Calculated properties

Task: estimate the r²SCAN result for LiSiON (space group Pca2₁).
Answer: shear modulus 90 GPa and Young's modulus 213 GPa

Q: What does r²SCAN give for Nb₂InBaN₅ (space group P6₃/mmc)?
A: The formation energy is -0.69 eV/atom.